* OH-terminated α-Al2O3(0001) with terminal and bridging OH densities of 5.1 and 5.1 nm⁻², respectively, Br atom (bonded to Al of the surface; accepting an H bond from O) of reacted HBr (split into Br (on Al) and H (on O)), adsorbate coverage of 0.73 per nm²: PBEsol ΔSCF on r2SCAN+rVV10 geometries (remark: its lab check passed, but had no case like this; other products may be lower) Br 3d5/2 core-level binding energy (CLBE, from the surface's pre-adsorption vacuum level, aligned to one measured peak) 74.66 eV
* OCH3-terminated α-cristobalite SiO2(101) (4.9 OCH3/nm²), Br atom (bonded to C of the surface; accepting an H bond from O) of reacted HBr (split into CH3Br (with CH3 from the slab, with no bond to the surface) and H (on O)), adsorbate coverage of 0.61 per nm²: HSE06 ΔSCF on r2SCAN+rVV10 geometries (remark: its lab check passed, but had no case like this; other products may be lower) Br 3d5/2 core-level binding energy (CLBE, from the surface's pre-adsorption vacuum level, aligned to one measured peak) 75.41 eV
* bare Ir(111) slab, Br atom (bonded to Si, and to Ir of the surface; one of 3 alike) of intact adsorbed SiBr4, adsorbate coverage of 0.98 per nm²: PBEsol ΔSCF on r2SCAN+rVV10 geometries (remark: its lab check passed, but had no case like this; at best metastable, as a reacted form is lower) Br 3d5/2 core-level binding energy relative to E_F (calibrated against one experimental peak) 68.78 eV